First-principles data

| Crystal | Space group | System | Method | Result |
|---|---|---|---|---|
| monoclinic SnCdK₂S₄ | C2, #5 | - | r2SCAN | volume 28.7 Å³ per atom |
| monoclinic NaC₂O₂ | P2₁/c, #14 | neutral oxygen vacancy (VO) (3-fold site), 40-atom cell | HISS | calculated widest gap near the Fermi level 4.209 eV; calculated gap between filled and empty levels 4.209 eV |
| tetragonal Zn₂Cd₃SeTe₄ | I4̄m2, #119 | - | PBEsol | bulk modulus 47 GPa |
| Cs2SnCl6 | P-3m1 | (10-10) surface, 6.2 Å film | PET-MAD-S 1.6+D3(BJ) (machine-learned potential) | surface energy 0.20 J/m² |